Computed values

According to r²SCAN, orthopyroxene magnesium metagermanate has a highest lattice vibrational frequency of 921 cm-1, a highest longitudinal-optic mode frequency at the Brillouin zone centre of 921 cm-1, a centroid of the phonon DOS of 417 cm-1, a ΘD from the first moment of the phonon DOS of 799 K, a largest phonon DOS gap of 96 cm-1 and a zero-point vibrational energy (ZPVE) of 77.5 meV/atom.
According to r²SCAN, hexagonal Sm3NiGaS7 in P63, no. 173 has a highest lattice vibrational frequency of 395 cm-1, a highest longitudinal-optic mode frequency at the Brillouin zone centre of 395 cm-1, a centroid of the phonon DOS of 195 cm-1, a ΘD from the first moment of the phonon DOS of 375 K, a largest phonon DOS gap of 40 cm-1 and a zero-point vibrational energy (ZPVE) of 36.3 meV/atom.
According to r2SCAN+U, monoclinic Sr2NiTeO6 in P21/c, no. 14 has a highest lattice vibrational frequency of 757 cm-1, a centroid of the phonon DOS of 323 cm-1, a ΘD from the first moment of the phonon DOS of 620 K, a largest phonon DOS gap of 108 cm-1, a zero-point vibrational energy (ZPVE) of 60.1 meV/atom and a specific heat at constant volume at 298 K of 0.434 J/g·K.
At the r2SCAN+rVV10 level, rhombohedral SnP2Se6 in R3, no. 146 shows a highest lattice vibrational frequency of 467 cm-1, a centroid of the phonon DOS of 186 cm-1, a ΘD from the first moment of the phonon DOS of 357 K, a largest phonon DOS gap of 114 cm-1, a zero-point vibrational energy (ZPVE) of 34.6 meV/atom and a specific heat at constant volume at 298 K of 0.313 J/g·K.
At the r²SCAN level, PtAlCrO6 in P42nm (remark: may be too low, without LO-TO splitting) shows a highest lattice vibrational frequency of 782 cm-1.
According to r²SCAN, Ag6SbF12 in R-3 (remark: may be too low, without LO-TO splitting) has a highest lattice vibrational frequency of 623 cm-1.
At the r²SCAN level, tetragonal Cu2CdSiSe4 in I-42m, no. 121 shows a highest lattice vibrational frequency of 421 cm-1, a highest longitudinal-optic mode frequency at the Brillouin zone centre of 421 cm-1, a centroid of the phonon DOS of 164 cm-1, a ΘD from the first moment of the phonon DOS of 314 K, a largest phonon DOS gap of 157 cm-1 and a zero-point vibrational energy (ZPVE) of 30.4 meV/atom.
According to r2SCAN+rVV10, hexagonal Sb2Te (remark: may be too low, without LO-TO splitting) has a highest lattice vibrational frequency of 175 cm-1.
At the r²SCAN level, tetragonal Ti2Rh in I4/mmm, no. 139 shows a highest lattice vibrational frequency of 349 cm-1, a centroid of the phonon DOS of 213 cm-1, a ΘD from the first moment of the phonon DOS of 409 K, a largest phonon DOS gap of 0 cm-1, a zero-point vibrational energy (ZPVE) of 39.7 meV/atom and a specific heat at constant volume at 298 K of 0.343 J/g·K. Measurements on Ti2Rh (phase not stated) find a Debye temperature of 478 K (calorimetric).
According to r²SCAN, tetragonal Ni2MnGa in I4/mmm, no. 139 has a highest lattice vibrational frequency of 289 cm-1, a centroid of the phonon DOS of 192 cm-1, a ΘD from the first moment of the phonon DOS of 368 K, a largest phonon DOS gap of 0 cm-1, a zero-point vibrational energy (ZPVE) of 35.6 meV/atom and a specific heat at constant volume at 298 K of 0.382 J/g·K.
According to r2SCAN+rVV10, AuSbTe in C2/c has a highest lattice vibrational frequency of 174 cm-1, a centroid of the phonon DOS of 103 cm-1, a ΘD from the first moment of the phonon DOS of 198 K, a largest phonon DOS gap of 11 cm-1, a zero-point vibrational energy (ZPVE) of 19.2 meV/atom and a specific heat at constant volume at 298 K of 0.164 J/g·K.
At the r²SCAN level, monoclinic copper diphosphide in P21/c, no. 14 shows a highest lattice vibrational frequency of 497 cm-1, a centroid of the phonon DOS of 260 cm-1, a ΘD from the first moment of the phonon DOS of 499 K, a largest phonon DOS gap of 95 cm-1, a zero-point vibrational energy (ZPVE) of 48.4 meV/atom and a specific heat at constant volume at 298 K of 0.512 J/g·K.
At the r²SCAN level, tetragonal PdAlCr4S8 in I-4m2, no. 119 shows a highest lattice vibrational frequency of 431 cm-1, a highest longitudinal-optic mode frequency at the Brillouin zone centre of 419 cm-1, a centroid of the phonon DOS of 255 cm-1, a ΘD from the first moment of the phonon DOS of 489 K, a largest phonon DOS gap of 0 cm-1 and a zero-point vibrational energy (ZPVE) of 47.4 meV/atom.
At the r²SCAN level, SrLaO2(O2) in Cm (remark: may be too low, without LO-TO splitting) shows a highest lattice vibrational frequency of 1158 cm-1.
According to r2SCAN+rVV10, tetragonal ordered CdTe0.5S0.5 in P-4m2, no. 115 has a highest lattice vibrational frequency of 275 cm-1, a highest longitudinal-optic mode frequency at the Brillouin zone centre of 272 cm-1, a centroid of the phonon DOS of 134 cm-1, a ΘD from the first moment of the phonon DOS of 258 K, a largest phonon DOS gap of 62 cm-1 and a zero-point vibrational energy (ZPVE) of 25.0 meV/atom.
At the r²SCAN level, Na2SnTeO6 in P21/c shows a highest lattice vibrational frequency of 817 cm-1, a highest longitudinal-optic mode frequency at the Brillouin zone centre of 814 cm-1, a centroid of the phonon DOS of 353 cm-1, a ΘD from the first moment of the phonon DOS of 677 K, a largest phonon DOS gap of 95 cm-1 and a zero-point vibrational energy (ZPVE) of 65.6 meV/atom.